At the r2SCAN on HSE06 geometries level, Ga on As's site next to S on As's site in zinc-blende GaAs (F-43m) (charge 0, spin 1/2, about C1 symmetry, nucleus: As with 4 Ga at 2.45 to 2.51 Å, 3.95 Å from the atom with the most spin) (remark: sensitive to the k-mesh; the sign means little, as η is near 1) shows an arsenic-75 quadrupolar coupling constant CQ of -13.0 MHz.